{"compound": "wurtzite GaN", "space_group": "P63mc", "system": "Li_Ga center, charge +1, spin 3/2, about Cs symmetry, nucleus: Ga with 4 N at 1.92 to 1.96 Å, 3.84 Å from the atom with the most spin, mean of 3 alike", "method": "HSE06", "remark": "a lower, rearranged state exists; the ground state is unsure", "⁶⁹Ga quadrupole coupling constant [MHz]": -9.83, "quadrupolar asymmetry parameter ηQ": 0.29, "site spin magnetisation (Voronoi-cell integration) [electrons]": -0.002, "s-orbital spin population in the atom's PAW sphere [electrons]": -0.002, "Nd↑ − Nd↓ in the atom's PAW sphere [electrons]": 0.003}